When Si₃Ge (P-4m2) with a substitutional Bi concentration of 3.8×10²⁰/cm³ (3.12% of Ge lattice sites) (non-SOC calculation, ordered alloy host at its undoped r2SCAN lattice constants, periodic neutral impurity array) is calculated with HSE06 on r²SCAN geometries (remark: not checked against measurements), the separation above the conduction band edge of the valley at 0.33 of the way from Γ to Z, undoped host is 0.180 eV and the doping-induced change in the energy of the conduction valley at 0.33 of the way along Γ→Z relative to the CBM is 0.099 eV. When Si₃Ge (P-4m2) with a substitutional B concentration of 1.9×10²⁰/cm³ (0.521% of Si lattice sites) (ordered alloy, periodic neutral dopants, site beside 4 Si, r2SCAN lattice of the undoped material, site symmetry -42m, SOC not included) is calculated with TASK on r²SCAN geometries (remark: not checked against measurements; another form is close in energy, and other methods may prefer it), the separation above the conduction band edge of the valley at 0.33 of the way from Γ to Z, undoped host is 0.254 eV and the doping-induced change in the energy of the conduction valley at 0.33 of the way along Γ→Z relative to the CBM is 0.009 eV. We ran TASK on r²SCAN geometries on Si₃Ge (P-4m2) with a substitutional As concentration of 1.9×10²⁰/cm³ (0.521% of Si lattice sites) (ordered (non-random) alloy, ordered array of neutral dopants, site adjacent to 2 Si and 2 Ge atoms, undoped-host r2SCAN cell, site point group C2v, SOC off) (remark: not checked against measurements; another form is close in energy, and other methods may prefer it) and found that its separation above the conduction band edge of the valley at 0.33 of the way from Γ to Z, undoped host is 0.254 eV and its doping-induced change in the energy of the conduction valley at 0.33 of the way along Γ→Z relative to the CBM is -0.002 eV.